{"compound": "C4H6ClLiN2", "space_group": "No. 29", "method": "r²SCAN + SOC", "spin splitting of the valence band [meV]": 0.00, "spin splitting of the conduction band [meV]": 0.00}
{"compound": "holmium nickel indium germanide (Ho4Ni2InGe4)", "space_group": "No. 12", "method": "r²SCAN", "stiffness matrix element C44 [GPa]": 74.7, "stiffness matrix element C55 [GPa]": 52.5, "stiffness matrix element C66 [GPa]": 71.8, "stiffness matrix element C15 [GPa]": -13.1, "stiffness matrix element C25 [GPa]": 7.8, "stiffness matrix element C35 [GPa]": 2.8}
{"compound": "La-Rh-Ir-Au compound La8Rh3IrAu4", "space_group": "No. 166", "method": "r²SCAN", "maximum ρλ over the transport axes [×10⁻¹⁶ Ω m²]": 27.3}
{"compound": "CuInO(PO4)", "space_group": "No. 62", "method": "r²SCAN", "incompressibility [GPa]": 144}
{"compound": "RbGeVTe3", "space_group": "No. 11", "method": "r²SCAN+rVV10", "net magnetization [T]": 0.12}
{"compound": "Mg-Pd-Zn compound Mg8PdZn2", "space_group": "No. 12", "method": "r²SCAN", "stiffness matrix element C46 [GPa]": 1.8}
{"compound": "Rb2AgInCl6", "space_group": "R-3", "method": "r²SCAN+rVV10", "In 5p PDOS per atom integrated over occupied states": 1.4, "Cl 3p PDOS per atom integrated over occupied states": 5.6, "occupied Cl 3p band center relative to the valence band maximum [eV]": -2.34}
{"compound": "strontium palladium titanium oxide (Sr2PdTiO6)", "space_group": "No. 225", "method": "r²SCAN", "electron effective mass for density of states calculations [m₀]": 3.6, "effective density of states in the conduction band at 300 K [cm⁻³]": 1.7e+20, "CB1–CB2 separation [eV]": 0.00, "mh* [m₀]": 2.6, "mh* (DOS) [m₀]": 12, "effective valence band density of states (300 K) [cm⁻³]": 1.1e+21}